Calculated properties

compound, system, theory, remark, quadrupole coupling C_Q of ⁷¹Ga [MHz]
low-density a-InGaZnO₄ model with ρ = 5.24 g·cm⁻³, "Ga atom (bonded to 4 O; 3.98 Å from the defect) at interstitial H (charge -1; as H on metal; nearest metals In at 1.8 Å, Zn at 2.0 Å, Zn at 2.4 Å, Zn at 2.5 Å and In at 3.2 Å)", LAK on r2SCAN geometries, such values missed their lab check; a learned potential made the glass; usually not the lowest form at this charge, -21.7